Computed values

| Formula | System | Theory | Remark | Result |
|---|---|---|---|---|
| oxygen vacancy with incorporated chlorine near the interface between amorphous HfO₂ and the amorphous In₂O₃ beneath it | 2.0 Å into the amorphous HfO2 from interface 1 | TASK | one site in one model; a metastable level in HSE06; the same calculation in HSE06 missed its lab check | Fermi level above the amorphous In₂O₃ VBM at which charge states +2 and +1 have equal formation energy 0.13 eV |
| lone Cl adatom on the bare (001) facet of tetragonal W₂N (isotypic with β-Mo₂N) | - | rev-vdW-DF2 | the same calculation in r2SCAN+rVV10 missed its lab check on barriers; the surface is metastable, as it has a lower form | adatom migration barrier for hopping in the most favourable direction 0.141 eV |